Calculated properties

[DFT (r2SCAN)] ZrNi2Al3 (P6/mmm): electrons per atom (filled shells, Zr 4d) = 3.0, band centre from the Fermi level (filled shells, Zr 4d) = -2.20 eV, electrons per atom (filled shells, Ni 3d) = 8.9, band centre from the Fermi level (filled shells, Ni 3d) = -2.33 eV, electrons per atom (filled shells, Al 3p) = 2.5, band centre from the Fermi level (filled shells, Al 3p) = -3.82 eV
[r2SCAN+U] ZnMn2GaO6 (P1, no. 1): magnetisation = 0.83 T
[DFT (r2SCAN)] Fe4RhAu (F-43m): volume = 13.1 Å³/atom
[DFT (r2SCAN)] Ir5Pt4 (I4/mmm, no. 139): formation energy = 0.08 eV/atom